| Crystal | Symmetry | System | Method | Remark | Result |
|---|---|---|---|---|---|
| surface reaction Ir(hfac)(CO)2(ads) → Ir(CO)2(ads) + hfac(ads) on Ir(111) | - | hfac: hexafluoroacetylacetonate | harmonic transition-state theory on optB88-vdW//rev-vdW-DF2 | the same calculation in rev-vdW-DF2 missed its lab check on barriers; DFT didn't follow the whole path | log10 of the forward rate constant in s⁻¹ (200 °C) 3.9; log10 of the forward rate constant in s⁻¹ (300 °C) 5.6; log10 of the forward rate constant in s⁻¹ (400 °C) 6.7; log10 of the backward rate constant in s⁻¹ (300 °C, per site at unit coverages) 6.0; log10 of the reaction probability per collision from the gas (300 °C) 0.0 |
| gas-phase ion-pair formation e⁻ + Ni(NMe2) → Ni⁺ + NMe2⁻ + e⁻ | - | - | B2GP-PLYP-D3(BJ)//ωB97X-D3(BJ) | not checked against measurements; the double hybrid and the other functionals disagree; spin-contaminated; an electronic state is unsure | thermochemical threshold energy at 0 K 8.51 eV |
| reaction Ni(CH2CHCH2)(Cp)* → Ni(CH2CHCH2)* + (Cp)* on Ni-terminated δ-Ni2Si(100) (axes b < a < c) | - | - | harmonic transition-state theory on optB88-vdW//rev-vdW-DF2 | the same calculation in rev-vdW-DF2 missed its lab check on barriers; the saddle has no imaginary mode on a rigid slab | log10 of the forward rate constant in s⁻¹ (200 °C) 10.8; log10 of the forward rate constant in s⁻¹ (300 °C) 11.2; log10 of the forward rate constant in s⁻¹ (400 °C) 11.6; log10 of the backward rate constant in s⁻¹ (300 °C, per site at unit coverages) 9.3; log10 of the reaction probability per collision from the gas (300 °C) 0.0 |
| wurtzite-structure AlN containing 16.7 at.% zinc and 16.7 at.% silicon relative to total cations | - | (0001) film, equibiaxial strain +1%, one SQS realization (Al32Zn8Si8N48), single polarization domain | PBEsol | not checked against measurements | piezoelectric constant e33 1.45 C/m²; piezoelectric constant e31 -0.49 C/m²; piezoelectric constant e15 -0.27 C/m²; piezoelectric constant e31,f of a clamped film -0.93 C/m² |
| silicon (Si) | - | Re_{i} defect, charge 0, spin 1/2, about D2 symmetry, nucleus: Si with 4 Si at 2.32 to 2.39 Å and 1 Re at 2.45 Å, 2.45 Å from the atom with the most spin, mean of 4 alike | PBEsol on HSE06 geometries | not a gapped ground state in this method; sensitive to the k-mesh; the isotropic part lacks core polarization | isotropic ²⁹Si hyperfine coupling a -5.72 MHz; axial ²⁹Si hyperfine coupling b (A∥ = a + 2b) -5.63 MHz |
| transition state of the gas-phase protolysis Rh(cod)Cp + CH3OH → Rh(CH3O)(cod) + CpH | - | singlet path; cod: 1,5-cyclooctadiene | ωB97X-D3(BJ) | - | magnitude of the imaginary frequency 701 cm-1; total Hirshfeld charge on the first reactant's atoms 0.13 e |
| WSi2 | I4/mmm | randomly placed P atoms on Si sites, 12.2 per 100 lattice sites, or 18% of the Si sites | PBEsol | - | density 10.0 g/cm³; volume change from the perfect crystal with as many sites (uncertain by 0.5 points or more) -0.2 % |
| amorphous InGaZnO4 | - | Zn atom (bonded to 5 O; 3.89 Å from the defect) at an O vacancy holding one H (charge -1; as H on metal; the missing O was bonded to 1 In, 1 Ga and 1 Zn; nearest metals Zn at 2.0 Å, In at 2.1 Å, Ga at 2.2 Å, Ga at 2.6 Å and Ga at 2.9 Å) | HSE06 on r²SCAN geometries | such values missed their lab check; a learned potential made the glass; it may ionize in a larger cell; metals trap two of the electrons, and in HSE06 such forms are almost never as stable as charge +1 | quadrupole coupling C_Q of ⁶⁷Zn -28.4 MHz |
| a-SiO2 with a surface OH coverage of 4.1 per nm² | - | reaction benzotriazole → C6H4N3* + H* (by N-H scission, opening one of the surface's Si-O bonds), 1.45 nm² periodic slab, gas held at 10 Pa | transition-state theory on HSE06-D3(BJ)//r²SCAN+rVV10 | r2SCAN+rVV10 missed its lab check on sticking probabilities; one patch of a glass that a learned potential made; the slab has a lower form; with estimated vibrations | log10 of the rate constant of the reaction from the adsorbed state in s⁻¹ (250 °C) -6.0 |
| gaseous SiF4(thf) | - | name: tetrafluoro(tetrahydrofuran)silicon | ωB97M-V without VV10//ωB97X-D3(BJ) | not checked against measurements | mean static electronic polarizability 11.0 Å³ |
| amorphous Ga-Zn mixed oxide with a molar Ga-to-Zn ratio of 1:5 | - | Ga atom (bonded to 4 O; 3.68 Å from the defect) at interstitial H (charge -1; as H on metal; nearest metals Zn at 1.7 Å, Zn at 1.8 Å, Zn at 2.6 Å, Zn at 3.3 Å and Zn at 3.3 Å) | LAK on r²SCAN geometries | such values missed their lab check; a learned potential made the glass; usually not the lowest form at this charge; the sign means little, as η is near 1 | quadrupole coupling C_Q of ⁷¹Ga -15.0 MHz |
| In-Ga-Zn oxide (amorphous, 2:1:1 metal atomic ratio) | - | O atom (bonded to 1 In, 1 Ga and 1 Zn at 1.87 to 2.10 Å), no defects, quench #4 | r²SCAN with semicore states | such values missed their lab check; a learned potential made the glass | quadrupole coupling C_Q of ¹⁷O 3.64 MHz |
| 4H-silicon carbide | - | Cu_{Si} defect, at the h site of Si, total magnetic moment 2 μ_B for q = +1 and 3 μ_B for q = 0 | r2SCAN | the spin is unsure; one charge would lose its carrier to a band; such values missed their lab check | relaxation energy (charge +1, from the geometry of charge 0) 0.13 eV; Huang Rhys factor (charge +1, from the geometry of charge 0) 1.5; effective phonon energy (charge +1, along the +1/0 configuration coordinate) 51 meV; relaxation energy (charge 0, from the geometry of charge +1) 0.15 eV; Huang Rhys factor (charge 0, from the geometry of charge +1) 1.7; effective phonon energy (charge 0, along the +1/0 configuration coordinate) 59 meV |
| adsorbed Mo(OH)Cl4 on Si-terminated Mo5Si3(110) | - | - | rev-vdW-DF2 | - | shortest bond from adsorbate Mo to surface Si 2.61 Å; shortest bond from adsorbate Mo to surface Mo 3.15 Å; shortest bond from adsorbate Cl to surface Mo 2.45 Å; shortest bond from adsorbate Cl to surface Si 2.31 Å; shortest bond from adsorbate O to surface Si 1.76 Å; longest Mo-Cl bond length within the adsorbate 2.59 Å |
| β-Si3N4(0001) with 6.0 NH2/nm² and 6.0 NH/nm² | - | band of the antisymmetric N-H stretch of hydrogen-bonded NH2 bonded to Hf and Si (one mode per cell) at the reacting site before the step N-HfCl3* + NH3 → N-HfCl2(NH2)* + HCl (earlier: HfCl4 binds at N-H and loses Cl as HCl), cell area 1.5 nm² | r²SCAN+rVV10 | such values missed their lab check in r2SCAN+rVV10; rough for a hydrogen-bonded group | anharmonic wavenumber (Morse estimate) 3301 cm-1 |
| CH3N(C)CH2CH2N(CH2)CH3* dissociation to CH3N(C)CH2CH2N(CH)CH3* + H* on the CoAl(110) surface exposing both Al and Co | - | - | rev-vdW-DF2 | not checked against measurements | reaction energy (each species adsorbed separately) -0.37 eV |
| In-Ga-Zn oxide (amorphous, 3:1:1 metal atomic ratio) | - | Ga atom (bonded to 4 O at 1.86 to 1.91 Å), no defects, quench #1 | HSE06 on r²SCAN geometries | such values missed their lab check; a learned potential made the glass; the sign means little, as η is near 1 | quadrupole coupling C_Q of ⁷¹Ga -9.2 MHz |
| Ru | P63/mmc | (01-16) surface, unreconstructed, vicinal to (0001) | LDA on rescaled PBEsol geometries | not checked against measurements | surface energy 3.6 J/m2 |
| H-passivated Si0.5Ge0.5(001)-2×1, except at the reaction site, pseudomorphic to Si with −2.0% in-plane strain | - | reaction Ge2H6(g) → GeH3* + GeH3* (dissociative adsorption) at the two atoms of one dimer (bare Si and bare Si), 2.36 nm² surface cell | r²SCAN+rVV10 | one random arrangement of the alloy | length of the new Ge-Si bond in the product (shorter of two) 2.37 Å; length of the new Ge-Si bond in the product (longer of two) 2.37 Å |
| S at the Σ3 (111)[1-10] symmetric tilt grain boundary in fcc Rh | - | one solute atom per 0.75 nm² | r2SCAN | not checked against measurements; the host has moments that may be an artifact | free-surface segregation energy from a substitutional site in bulk Rh (negative if bound) (solute left where the cleavage finds it) -2.20 eV |
| gaseous Mg(NMe2)(OH) | - | name: (dimethylamido)(hydroxo)magnesium | B2GP-PLYP-D3(BJ)//ωB97X-D3(BJ) | not checked against measurements | vertical ionization energy 7.57 eV; adiabatic electron affinity 0.38 eV; anion vertical detachment energy 1.00 eV |
| gaseous ZnEt(SMe) | - | name: ethyl(methanethiolato)zinc | ωB97M-V//ωB97X-D3(BJ) | - | Zn 4s share of the extra electron's orbital in the relaxed anion 41 %; C 2p share of the extra electron's orbital in the relaxed anion 11 %; S 3p share of the extra electron's orbital in the relaxed anion 7 %; C 2s share of the extra electron's orbital in the relaxed anion 4 %; share of the extra electron's orbital in the relaxed anion that lies outside the free atoms' occupied shells 33 %; root-mean-square radius of the extra electron's orbital in the relaxed anion 2.4 Å |
| the aqueous cleavage of the Si-N bond of Si(NH2)2F-NHSiH3 (a cluster model of silicon nitride) by OH⁻ | - | 3 further explicit waters, etchant at 1 mol/L, associative path | r²SCAN-D4/SMD//B3LYP-D4 | this method missed its lab check | Gibbs energy of the product complex relative to the separated reactants (25 °C) -31.8 kJ/mol |
| gallium(III) phosphide (GaP) | - | W_{Ga} defect, under the most favourable growth conditions for the dopant, Δμ_W = -0.43 eV and Δμ_Ga = -0.64 eV relative to the elemental phases | r²SCAN with HSE06 band edges | not checked against measurements | formation energy with Fermi level at valence band top (charge -3) 9.45 eV; formation energy with Fermi level in mid gap 2.82 eV |
| gaseous ReH4⁺ | - | triplet, cation of: rhenium tetrahydride | r²SCAN-D4//ωB97X-D3(BJ) | the singlet is spin-contaminated, so the true gap is probably about twice this | electronic energy of the singlet relative to the triplet 0.54 eV |
| a 4-atom W cluster on Ag(111) | - | unreacted with the surface | r²SCAN+rVV10 | this method missed its lab check | energy of the heaped or upright form less the flat-lying form 0.23 eV |
| In-Ga-Zn oxide (amorphous, 4:1:1 metal atomic ratio) | - | O atom (neighbours Zn at 2.05 Å (which has 6 O), In at 2.11 Å (5 O), In at 2.15 Å (5 O), In at 2.25 Å (6 O)), quenched structure 1, no defects, broadening of 1 eV, energy axis shifted so the ZnO peak matches experiment | r²SCAN with a full core hole | not checked against measurements; a learned potential made the glass | peak cross-section of the O K-edge absorption (1st of 2 peaks) 1.01 Mb; peak cross-section of the O K-edge absorption (2nd of 2 peaks) 0.80 Mb |
| gas-phase dissociative electron attachment e⁻ + Zn(iPr) → Zn + iPr⁻ | - | - | r²SCAN-D4//ωB97X-D3(BJ) | not checked against measurements | thermochemical threshold energy at 0 K 0.76 eV |
| gaseous Rh(CO)(PH3)⁺ | - | singlet, cation of: carbonyl(phosphine)rhodium | r²SCAN-D4//ωB97X-D3(BJ) | a ground state's spin is unsure | electronic energy of the triplet relative to the singlet 0.38 eV |
| wurtzite ZnO with Be on 25% of the cation sites | - | (0001) film at +1% biaxial strain, one quasi-random Zn36Be12O48 cell | LDA | the same calculation in r2SCAN+rVV10 missed its lab check | optical permittivity perpendicular to c 4.22; optical permittivity along c 4.30 |
| cleavage of adsorbed CH3C(CH2)CH2 into a surface-bound trimethylenemethane ligand and one hydrogen adatom on Cu(111) | - | tmm: trimethylenemethane | r²SCAN+rVV10//rev-vdW-DF2 | the same calculation in rev-vdW-DF2 missed its lab check | activation barrier from the adsorbed reactant 0.98 eV |
| pristine Ta(110) | - | Ru atom (in C8H10O2Ru; bonded to 6 C, and to Ta of the surface) of the adsorbed product of the step Ru(dmbd)(CO)3 → Ru(dmbd)(CO)2* + CO* (dmbd = 2,3-dimethylbutadiene), adsorbate coverage of 0.81 per nm² | PBEsol ΔSCF on r²SCAN+rVV10 geometries | not checked against measurements; the product may have lower forms; less sure for a transition metal in a compound | core-level Ru 3d5/2 binding-energy shift (relative to Ru bonded to 7 C in gaseous Ru(dmbd)(CO)3, after adding the adsorbate-free surface's work function) -2.16 eV |